Calculated properties

- Ag8Sr3BaAs8 (space group I4/mmm): r2SCAN meta-GGA calculated E_gap 0.00 eV
- K3CsF4 (space group Pm-3m): r2SCAN meta-GGA mean atomic volume 21.5 Å3/atom
- AuPd (space group R-3m), +0.8% biaxial strain in the (0001) plane ({111} of the parent cubic lattice): r2SCAN meta-GGA (remark: doubtful) D(E) averaged from about 0.4 eV below to about 0.4 eV above E_F 0.591 states/eV per atom
- CrSiTeS2, sheet: GGA-PBE (remark: not the ground state) formation energy from the elements -0.45 eV per atom